Calculations on Mo2Be3B2 (C2/m) with r2SCAN yield a mean imaginary part of the interband dielectric function from 800 to 2500 nm of 33.
Calculations on LaAu11Zn (C2/m) with r2SCAN yield a mean imaginary part of the interband dielectric function from 800 to 2500 nm of 49.